Calculated properties

crystal  space group  system  functional  remark  result
CH2CH2OH on CO-precovered Ir(111) (7.8 CO/nm²)  -  1.03 nm² cell  optB88-vdW//rev-vdW-DF2  the same calculation in rev-vdW-DF2 missed its lab check on clean surfaces; the layer rearranges into a higher form than its reference, and a lower one may exist  formation energy (gas-phase references: CH4, H2O, H2) 1.84 eV; adsorption energy difference from the bare surface (positive if weaker) 0.71 eV
HCO on C2H5-precovered Ru(0001) (4.9 C2H5/nm²)  -  1.02 nm² cell  rev-vdW-DF2  this method missed its lab check on clean surfaces; the layer has a lower arrangement that the search missed; the search may have missed a lower arrangement of the layer  formation energy (gas-phase references: CH4, H2O, H2) 1.22 eV
SiF3 adsorbed on Si-terminated PtSi(011) (axes b < a < c) precovered with 10.1 Si per nm²  -  1.58 nm² cell  optB88-vdW//rev-vdW-DF2  the same calculation in rev-vdW-DF2 missed its lab check on clean surfaces  formation energy (gas-phase references: HF, SiH4, H2) -4.64 eV; adsorption energy difference from the bare surface (positive if weaker) 0.22 eV
V_N near the Al2SiO5/GaN(0001) interface  -  6.2 Å into the GaN from interface 2, the N face, (000-1), of GaN against Al2SiO5, at a site bonded to 4 Ga, Fermi level at the VBM of GaN, against N2 molecules  HSE06  one site in one model; not checked against measurements  E_f (q = +3) 0.28 eV; E_f (q = +2) 0.77 eV; E_f (q = +1) 1.12 eV; E_f (q = 0) 4.10 eV; E_f (q = -1) 7.16 eV
SiH3SiH2 on tetragonal MoSi2(112), Si-terminated, precovered with (CH3)3CN (2.4 nm⁻²)  -  1.65 nm² cell  rev-vdW-DF2  this method missed its lab check on clean surfaces  formation energy relative to SiH4(g) and H2(g) -0.42 eV
CH3CHI adsorbed on Rh(111) precovered with 9.9 CO per nm²  -  1.01 nm² cell  optB88-vdW//rev-vdW-DF2  the same calculation in rev-vdW-DF2 missed its lab check on clean surfaces; the layer rearranges into a higher form than its reference, and a lower one may exist; an adsorbed state may be short-lived  formation energy (gas-phase references: CH4, HI, H2) 1.54 eV
oxygen interstitial near the heterointerface of an amorphous HfO2 film on amorphous InGa3Zn2O8  -  3.1 Å into the amorphous HfO2 from interface 1, bonded to 1 Hf + 2 O at charge +2, bonded to 4 Hf at charge -2, Fermi level at the VBM of amorphous InGa3Zn2O8, against O2 molecules  HSE06  one site in one model; its depth differs with its charge; not checked against measurements  E_f (q = +2) -2.54 eV
Ni(CH3CH(CH3)NCHCHNC(CH3)CH3)(iPr-dad) adsorbed on Ni/Si-terminated NiSi(010) (axes b < a < c)  -  iPr-dad: 1,4-diisopropyl-1,4-diazabutadiene  optB88-vdW//rev-vdW-DF2  the same calculation in rev-vdW-DF2 missed its lab check; some starts fell apart, so it may be short-lived  ΔE_form (ref. Ni(s), CH4(g), NH3(g), H2(g)) 11.66 eV
interstitial O in the SiO2/Si(111) interface region  -  0.5 Å into the Si from interface 2, bonded to 2 Si at charge 0, Fermi level at the VBM of Si, against O2 molecules  r2SCAN  one site in one model; not checked against measurements  E_f (q = 0) -3.35 eV
an O vacancy near the interface of Hf0.5Zr0.5O2/SiO2 on Si(001)  -  3.6 Å into the amorphous Hf0.5Zr0.5O2 from interface 2, the first interface of SiO2 with Hf0.5Zr0.5O2, at a site bonded to 1 Hf + 3 Zr, Fermi level at the VBM of Si, against O2 molecules  r2SCAN  one site in one model; the defect moves or rebonds away from this site; not converged with the cell's size; a lower structure may be missing; not checked against measurements  E_f (q = +2) 3.72 eV
HfC  Fm-3m  neutral Hf vacancy, rich limits set by the pure elements or spontaneous vacancies, ignoring other compounds  RPBE on r2SCAN geometries  not checked against measurements; the vacancy reconstructs  energy of formation at Hf-rich chemical potentials 7.36 eV; energy of formation at C-rich chemical potentials 6.24 eV
a-In-Zn-O (In:Zn = 2:1) containing an F_i defect  -  at a site where it rests at charge -1 as a fluoride ion, with F bonded to Zn at 2.07 Å, In at 2.12 Å, Zn at 2.49 Å, Fermi level at the conduction band minimum, against ½F2  HSE06 (relaxed in HSE06)  a learned potential made the glass; not checked against measurements; one site in one model; includes a lasting rearrangement of the glass; the glass itself moved as HSE06 relaxed it  E_f (q = -1) -3.05 eV
self-trapped holes (a peroxide at charge +2) in amorphous Ga-Zn oxide (Ga:Zn = 1:5)  -  on atoms within a few Å of an O site at the top of the valence band, originally bonded to Zn at 1.90 Å, Zn at 1.98 Å, Zn at 1.98 Å, Zn at 2.01 Å, Fermi level at the conduction band minimum, against the perfect film  HISS  a learned potential made the glass; not checked against measurements, and a related check on crystals missed; a single hole may be bound too weakly; one site in one model; includes a lasting rearrangement of the glass  E_f (q = +1) 2.73 eV
oxygen vacancy near the interface between amorphous Al2O3 and ZnO(11-20)  -  0.6 Å into the ZnO from interface 2, at a site bonded to 1 Al + 3 Zn, Fermi level at the VBM of ZnO, against O2 molecules  HISS  one site in one model; not checked against measurements  E_f (q = +2) -1.65 eV; E_f (q = +1) 1.70 eV; E_f (q = 0) 4.66 eV
CH2CHCH2 on Al/Co-terminated CoAl(110) in the presence of preadsorbed AlCl (6.6 × 10¹⁴ cm⁻²)  -  0.91 nm² cell  RPBE//rev-vdW-DF2  the same calculation in rev-vdW-DF2 missed its lab check on clean surfaces; an adsorbed state may be short-lived  formation energy relative to CH4(g) and H2(g) 4.77 eV; adsorption energy difference from the bare surface (positive if weaker) 1.68 eV
O_i near a-Al2O3 on β-Ga2O3(-201)  -  4.2 Å into the β-Ga2O3 from interface 1, bonded to 2 O at charge +2, bonded to 3 Ga at charge -2, Fermi level at the VBM of β-Ga2O3, against O2 molecules  r2SCAN  one site in one model; its depth differs with its charge; not checked against measurements  E_f (q = +1) 1.56 eV